First-principles data

a learned potential, which relaxed it where DFT didn't predicts that tetragonal KBaTeCl₂ in P4/nmm has a volume, as a learned potential alone relaxes it of 31.76 Å³ per atom, a formation energy, as a learned potential alone relaxes it of -2.130 eV per atom and an energy above rivals, as a learned potential alone relaxes it of 99 meV per atom.
a learned potential, which relaxed it where DFT didn't gives cubic LiLaIrH₆ in F4̄3m a volume, as a learned potential alone relaxes it of 10.22 Å³ per atom, a formation energy, as a learned potential alone relaxes it of -0.483 eV per atom and an energy above rivals, as a learned potential alone relaxes it of 62 meV per atom.
a learned potential, which relaxed it where DFT didn't gives cubic PdBe₂Al in Fm3̄m a volume, as a learned potential alone relaxes it of 11.11 Å³ per atom, a formation energy, as a learned potential alone relaxes it of -0.300 eV per atom and an energy above rivals, as a learned potential alone relaxes it of 217 meV per atom.
the learned potential PET-OMATPES, at its own relaxed structure and not DFT's predicts that tetragonal La₂Ni₃Bi₄ in P4mm has a volume, as a learned potential alone relaxes it of 23.88 Å³ per atom, a formation energy, as a learned potential alone relaxes it of -0.511 eV per atom and an energy above rivals, as a learned potential alone relaxes it of 65 meV per atom.
a learned potential, which relaxed it where DFT didn't gives Cs3Tl5 in Cmcm a volume, as a learned potential alone relaxes it of 46.39 Å³ per atom, a formation energy, as a learned potential alone relaxes it of -0.078 eV per atom and an energy above rivals, as a learned potential alone relaxes it of 100 meV per atom.
a learned potential, which relaxed it where DFT didn't gives Ca4Ni3Ge in P-3m1 a volume, as a learned potential alone relaxes it of 23.84 Å³ per atom, a formation energy, as a learned potential alone relaxes it of -0.133 eV per atom and an energy above rivals, as a learned potential alone relaxes it of 189 meV per atom.
a learned potential, which relaxed it where DFT didn't gives rhombohedral Rb₃PtHg in R3c a volume, as a learned potential alone relaxes it of 40.17 Å³ per atom, a formation energy, as a learned potential alone relaxes it of 0.025 eV per atom and an energy above rivals, as a learned potential alone relaxes it of 135 meV per atom.
a learned potential, which relaxed it where DFT didn't predicts that LaIrSb in I41md has a volume, as a learned potential alone relaxes it of 24.60 Å³ per atom, a formation energy, as a learned potential alone relaxes it of -0.890 eV per atom and an energy above rivals, as a learned potential alone relaxes it of 76 meV per atom.
a learned potential, which relaxed it where DFT didn't gives rhombohedral Mg₂Pd₅CdBi₂ in R3m a volume, as a learned potential alone relaxes it of 17.41 Å³ per atom, a formation energy, as a learned potential alone relaxes it of -0.487 eV per atom and an energy above rivals, as a learned potential alone relaxes it of 43 meV per atom.
a learned potential, which relaxed it where DFT didn't gives tetragonal LiY₂Os₂ in P4/mbm a volume, as a learned potential alone relaxes it of 20.69 Å³ per atom, a formation energy, as a learned potential alone relaxes it of 0.149 eV per atom and an energy above rivals, as a learned potential alone relaxes it of 367 meV per atom.
a learned potential, which relaxed it where DFT didn't gives cubic HfRuBe₂ in Fm3̄m a volume, as a learned potential alone relaxes it of 12.49 Å³ per atom, a formation energy, as a learned potential alone relaxes it of -0.243 eV per atom and an energy above rivals, as a learned potential alone relaxes it of 326 meV per atom.
a learned potential, which relaxed it where DFT didn't gives tetragonal La₂YAl₂ in P4/mbm a volume, as a learned potential alone relaxes it of 29.66 Å³ per atom, a formation energy, as a learned potential alone relaxes it of -0.338 eV per atom and an energy above rivals, as a learned potential alone relaxes it of 33 meV per atom.
a learned potential, which relaxed it where DFT didn't gives tetragonal RbRh₄P₃ in P4/mmm a volume, as a learned potential alone relaxes it of 17.67 Å³ per atom, a formation energy, as a learned potential alone relaxes it of -0.683 eV per atom and an energy above rivals, as a learned potential alone relaxes it of 60 meV per atom.
a learned potential, which relaxed it where DFT didn't predicts that monoclinic YSiTe in P2₁/m has a volume, as a learned potential alone relaxes it of 24.27 Å³ per atom, a formation energy, as a learned potential alone relaxes it of -0.927 eV per atom and an energy above rivals, as a learned potential alone relaxes it of 214 meV per atom.
a learned potential, which relaxed it where DFT didn't gives tetragonal Li₂Pt₂Ge in P4/mbm a volume, as a learned potential alone relaxes it of 15.63 Å³ per atom, a formation energy, as a learned potential alone relaxes it of -0.416 eV per atom and an energy above rivals, as a learned potential alone relaxes it of 192 meV per atom.
a learned potential, which relaxed it where DFT didn't gives trigonal MoN₂H in P3m1 a volume, as a learned potential alone relaxes it of 9.73 Å³ per atom, a formation energy, as a learned potential alone relaxes it of -0.119 eV per atom and an energy above rivals, as a learned potential alone relaxes it of 237 meV per atom.
the learned potential PET-MAD, at its own relaxed structure and not DFT's gives PdTa2Se4 in R-3m a volume, as a learned potential alone relaxes it of 21.50 Å³ per atom, a formation energy, as a learned potential alone relaxes it of -0.718 eV per atom and an energy above rivals, as a learned potential alone relaxes it of 119 meV per atom.
a learned potential, which relaxed it where DFT didn't predicts that La2YAu2 in P4/mbm has a volume, as a learned potential alone relaxes it of 27.39 Å³ per atom, a formation energy, as a learned potential alone relaxes it of -0.646 eV per atom and an energy above rivals, as a learned potential alone relaxes it of 30 meV per atom.
a learned potential, which relaxed it where DFT didn't gives monoclinic CsNaGe₂ in C2/c a volume, as a learned potential alone relaxes it of 33.86 Å³ per atom, a formation energy, as a learned potential alone relaxes it of -0.208 eV per atom and an energy above rivals, as a learned potential alone relaxes it of 18 meV per atom.
the learned potential PET-MAD, at its own relaxed structure and not DFT's predicts that tetragonal Li₂YAlO₄ in I4̄2m has a volume, as a learned potential alone relaxes it of 10.20 Å³ per atom, a formation energy, as a learned potential alone relaxes it of -3.018 eV per atom and an energy above rivals, as a learned potential alone relaxes it of 66 meV per atom.
a learned potential, which relaxed it where DFT didn't gives orthorhombic TaRhZn in Cmcm a volume, as a learned potential alone relaxes it of 15.33 Å³ per atom, a formation energy, as a learned potential alone relaxes it of -0.377 eV per atom and an energy above rivals, as a learned potential alone relaxes it of 84 meV per atom.
a learned potential, which relaxed it where DFT didn't gives orthorhombic Na₃Sn in Immm a volume, as a learned potential alone relaxes it of 27.22 Å³ per atom, a formation energy, as a learned potential alone relaxes it of -0.166 eV per atom and an energy above rivals, as a learned potential alone relaxes it of 34 meV per atom.
a learned potential, which relaxed it where DFT didn't gives rhombohedral AgSn₄Sb₄P in R3̄m a volume, as a learned potential alone relaxes it of 25.47 Å³ per atom, a formation energy, as a learned potential alone relaxes it of 0.034 eV per atom and an energy above rivals, as a learned potential alone relaxes it of 70 meV per atom.
a learned potential, which relaxed it where DFT didn't predicts that tetragonal Ba₂CuBi₃ in I4mm has a volume, as a learned potential alone relaxes it of 32.81 Å³ per atom, a formation energy, as a learned potential alone relaxes it of -0.681 eV per atom and an energy above rivals, as a learned potential alone relaxes it of 85 meV per atom.